Cd4Zn2Se5Te (P3m1) / PBEsol / mean atomic volume: 27 A^3/atom
monoclinic InAl3Ga4As6Sb2 (Cm), uniaxial [100] strain of +2.4% / r2SCAN / CBM effective mass: 0.07 mₑ